CaBa2SiO in #12
functional: HLE16
remark: doubtful: the gap is so narrow that the bands may be inverted
hole mass (harmonic mean over directions): 0.403 m_e

TlHSe in I4mm
functional: LDA
hole mass (harmonic mean over directions): 0.309 m_e

Al4ScCuO8 in #160
functional: AM05
remark: doubtful
hole mass (harmonic mean over directions): 5.307 m_e

YNbO4 in P2/c
functional: MS-B86bl
hole mass (harmonic mean over directions): 1.778 m_e

MgBa3O4 in #194
functional: AK13
hole mass (harmonic mean over directions): 1.035 m_e

ZnSiN2 in #166
functional: mBEEF
hole mass (harmonic mean over directions): 0.666 m_e

half-Heusler IrTiSb
functional: mBJ
hole mass (harmonic mean over directions): 0.582 m_e

TiK2H6 in #189
functional: r²SCAN
hole mass (harmonic mean over directions): 2.839 m_e

Ca2SCl2 in #164
functional: optB88-vdW
hole mass (harmonic mean over directions): 0.969 m_e
shear modulus (Hill average): 17.62 GPa
Young's modulus (Hill average): 44.39 GPa
elastic constant C11: 70.52 GPa
elastic constant C12: 21.26 GPa

MgInAlSeS3 in P1
functional: r²SCAN
remark: doubtful
hole mass (harmonic mean over directions): 1.305 m_e

Be2Cd2S3Se in #160
functional: r²SCAN
hole mass (harmonic mean over directions): 0.531 m_e

CaBaLi2SbAs in #12
functional: r²SCAN
hole mass (harmonic mean over directions): 0.221 m_e
highest zone-centre vibration of the computed cell: 397.1 cm⁻¹
energy of mixing from Li2BaCaAs2 and Li2BaCaSb2 in the P-3m1 structure: 15.07 meV/atom

Sc3LuS3O4 in #38
functional: r²SCAN
hole mass (harmonic mean over directions): 0.681 m_e
highest zone-centre vibration of the computed cell: 604.6 cm⁻¹

CuAuAl2S4 in I-4
functional: PBEsol
hole mass (harmonic mean over directions): 0.702 m_e
shear modulus (Hill average): 22.85 GPa
Young's modulus (Hill average): 63.11 GPa
highest zone-centre vibration of the computed cell: 449.8 cm⁻¹
Poisson's ratio (Hill average): 0.381
longitudinal speed of sound in a polycrystal: 4.976 km/s

Mg2Ba2P2O in #194
functional: TASK
hole mass (harmonic mean over directions): 0.783 m_e

In4TeSe2S in #6
functional: r2SCAN+D3(BJ)
hole mass (harmonic mean over directions): 0.254 m_e

PdO2 in #166
functional: r2SCAN+D3(BJ)
remark: doubtful
hole mass (harmonic mean over directions): 3.369 m_e

Sc3GaAl2N6 in P-3m1
functional: vdW-DF2
hole mass (harmonic mean over directions): 0.701 m_e

LiY2RuO6 in P21/c
functional: SOGGA
remark: not the ground state; doubtful: the gap is so narrow that the bands may be inverted
hole mass (harmonic mean over directions): 2.127 m_e

PbMgSe2 in #31
functional: SCAN+rVV10
hole mass (harmonic mean over directions): 0.565 m_e

InLiSe2 in #115
functional: PBEsol
hole mass (harmonic mean over directions): 0.387 m_e
shear modulus (Hill average): 13.78 GPa
Young's modulus (Hill average): 36.62 GPa
elastic constant C11: 70.40 GPa
elastic constant C12: 16.78 GPa

ZnPbSe2 in #8
functional: WC
remark: doubtful
hole mass (harmonic mean over directions): 0.400 m_e

Rb2TeBr3Cl3 in #8
functional: PBEsol
hole mass (harmonic mean over directions): 1.460 m_e
highest zone-centre vibration of the computed cell: 257.5 cm⁻¹
energy of mixing from Rb2TeBr6 and Rb2TeCl6 in the I4/m structure: 4.220 meV/atom

GaYNa2S4 in #82
functional: PBEsol
remark: doubtful: two programs disagree under PBEsol
hole mass (harmonic mean over directions): 2.503 m_e